Calculated properties

## Cs$_{2}$TlTiBr$_{6}$ (P$\bar{1}$, no. 2)
r²SCAN+U+rVV10 results
magnetisation: 0.032 T